{"formula": "Nb5Ti (100)", "sg": "Cmmm", "case": "6.9 Å slab", "xc": "PET-MAD-S 1.6 (machine-learned potential)", "γ_surf [J/m^2]": 2.16}